formula  space group  case  theory  remark  result
Pt2TiSe3Te3  P3m1  neutral Pt vacancy defect (v_Pt) (next to 3 Se and 3 Te), 36-site supercell  HSE06+D3(BJ)  doubtful  maximum local spin moment 0.861 Bohr magnetons
LiH2SeI  Pmma  Sb substituting for Se, 1 in 8  DD-r2SCANH  doubtful  calculated largest energy gap near the Fermi level 3.017 eV
InZnAg  P3m1  substitutional Mg on the In site (Mg_In), 1 of 9 replaced  r2SCAN meta-GGA  -  lattice parameter a 3.105 Å; c 6.750 Å; average distance from the dopant site to its 12 nearest neighbors 3.006 Å; lattice volume change on a per-atom basis -1.183 %
NaCuBrI  P3m1  (11-20) surface, 6.5 Å film  DFT (PBEsol)  -  CBM depth below vacuum 2.93 eV
Ga7AlP4As4  P3m1  Ge substituting for As (site 4 of 4), 6.25% Ge  HLE17  -  calculated largest energy gap near the Fermi level 0.934 eV; calculated HOMO-LUMO energy gap ΔE_HL 0.000 eV
Ge15Si  Cm  neutral antisite Si on the Ge sublattice (Si_Ge) (site 14 of 15), 64-site supercell  SOGGA11  -  calculated HOMO-LUMO energy gap ΔE_HL 0.000 eV
Pd6Se7Cl  Pm  close pair  HSE06 hybrid DFT  -  density of electronic states g(E) within roughly 0.4 eV on either side of the Fermi level 0.432 states/eV per atom
(100)-oriented AlZn2MgCa surface  I-4m2  film 10.5 angstroms in thickness  SevenNet-l3i5 (machine-learned potential)  -  surface energy 0.69 J m-2
InKCs2F4  Cm  -  PET-MAD-S 1.6+D3(BJ) (machine-learned potential)  -  cell volume per atom 24.2 Å3/atom
PdPt14W  P4/mmm  substitutional Ag on the Pt site (Ag_Pt) (site 1 of 5), 1 of 28 replaced  HSE06 hybrid DFT  -  density of electronic states g(E) within roughly 0.4 eV on either side of the Fermi level 0.837 states/eV per atom
TlNa2SbI6  R3  substitutional Mg on the Na site (Mg_Na) (site 1 of 2), 1 of 8 replaced  r2SCAN meta-GGA  -  total magnetic moment per cell 1 Bohr magnetons; maximum local spin moment 0.166 Bohr magnetons
strontium dialuminate  C2/c  substitutional As on the O site (As_O) (site 1 of 4), 1 of 28 replaced  r2SCAN+D3(BJ)  -  total magnetic moment per cell 1 Bohr magnetons; maximum local spin moment 0.342 Bohr magnetons